Calculated properties

Task: estimate the r²SCAN result for the (01-18) Os4TaTi5 surface (R-3m).
Answer: γ_surf 2.92 J/m²

Task: estimate the r²SCAN result for MgSb2P2O10H2 (P1).
Answer: magnetization M 0.00 μB per atom

Q: What does HSE06 give for V4SiSe4S4 (F-43m)?
A: The theoretical band-gap energy is 1.42 eV.

Q: What does r²SCAN+rVV10 give for CdAsP (I212121)?
A: The bulk elastic modulus is 51 GPa.

Q: What does AFQMC on cohesion (with the RPA's size correction) give for CdLiNaO2 (P3m1)?
A: The AFQMC cohesive energy is 3.36 eV/atom and the correlation fraction of the cohesive energy (E_coh^corr/E_coh) is 45 %.

Q: What does r²SCAN give for SrCaSi (Pnma) (temperature: 900, doping: 20)?
A: The Nv*K* for electrons (n = 10²⁰ cm⁻³, T = 900 K) is 1.4, the thermoelectric power factor (PF) anisotropy ratio, best/worst axis, with electron doping optimized for the best axis (T = 900 K) is 1.7, the p-type Nv*K* at 900 K and a carrier density of 10²⁰ cm⁻³ is 1.4, the peak σS² along the most favourable axis relative to σS² along the least favourable axis at equal p-type doping (900 K) is 4.4 and the two-signed thermopower at 900 K is -16 uV/K.

Task: estimate the r²SCAN result for Ti3CAs (Cmcm).
Answer: bulk elastic modulus 173 GPa

Q: What does HSE06 give for Th3N4 (R-3m)?
A: The theoretical smallest direct gap is 2.86 eV.